clean molybdenum (110) surface, reaction [O]* + MoO2Cl2 → Cl* + [O]MoO2Cl* at a full inhibitor layer of pivalic acid (bound by tBuCOOH → C5H9O* + O* + ½ H2; 2.6 per nm²), cell footprint 1.54 nm² by rev-vdW-DF2//r2SCAN+rVV10 (remark: not checked against measurements) → reaction energy (from the separated reactants to the adsorbed products) -0.95 eV, reaction energy (from the separated reactants to the separated products) 3.08 eV
the reaction CH2CHCH2* + O* → CH2CHCH* + OH* on Ir(211) by optB88-vdW//rev-vdW-DF2 (remark: not checked against measurements) → reaction energy (each species adsorbed separately) 0.24 eV